Computed values

| Crystal | Space group | Case | Functional | Remark | Formation energy [eV] |
|---|---|---|---|---|---|
| RhPt2B | Pmmn | V(Rh)[0], 32-atom cell, from the pure elements | r2SCAN+SOC | doubtful: it includes the strain energy of another functional's geometry | 1.14 |
| SrMgPt2Zn | I-4m2 | Zn(Pt)[0], 25-atom cell, from the pure elements | r2SCAN+SOC | doubtful: it includes the strain energy of another functional's geometry | 1.38 |
| SrP4 | P21/c | V(P)[0] (4-fold site), 30-atom cell, P-rich | r2SCAN | - | 1.35 |
| SrAl2Te4 | I422 | neutral Sr vacancy, 28-atom cell, from the pure elements | PBEsol | - | 5.24 |
| Y6Si2PTe3 | C2/m | V(Te)[0] (site 2 of 2), 36-atom cell, from the pure elements | PBEsol | - | 3.77 |
| Ga3Al4BN8 | Cm | neutral Al vacancy (site 3 of 3), 32-atom cell, from the pure elements | HSE06 | doubtful: the cell, or its vacuum, may be too small for this result | 8.00 |
| RhCu2Zn5 | C2/m | Zn(Rh)[0], 32-atom cell, from the pure elements | PBEsol | - | 1.54 |
| ordered Sr0.75Ca0.25Al2 | Cm | V(Sr)[0] (next to 12 Al, 3 Ca and 1 Sr), 36-atom cell, from the pure elements | LDA | doubtful: it includes the strain energy of another functional's geometry | 2.24 |
| LaHfGe3 | P63/mmc | V(Hf)[0], 30-atom cell, from the pure elements | r2SCAN | - | 2.77 |
| In3NP2 | P3m1 | V(In)[0] (site 4 of 6), 36-atom cell, from the pure elements | r2SCAN | - | 3.91 |
| Mo6PtGa | Pm-3 | V(Mo)[0], 32-atom cell, from the pure elements | PBEsol | - | 2.99 |
| Ca2RhPdN | P4/mmm | Ca(Pd)[0], 40-atom cell, from the pure elements | PBEsol | - | 0.55 |
| Ge3SSeTe | P1 | Li(i)[0], 36-atom cell, from the pure elements | PBEsol | - | -0.37 |
| Cd5ZnSTe5 | Pmm2 | neutral Te vacancy (site 2 of 5), 24-atom cell, from the pure elements | MACE-MPA-0 (machine-learned potential) | - | 2.46 |
| Pt2Pd4B | Fddd | neutral B vacancy, 28-atom cell, from the pure elements | HSE06 | doubtful: it includes the strain energy of another functional's geometry | 2.24 |
| CsFeS2O8 | P-3 | neutral S vacancy, 36-atom cell, from the pure elements | optPBE-vdW | not the ground state; doubtful: it includes the strain energy of another functional's geometry | 7.85 |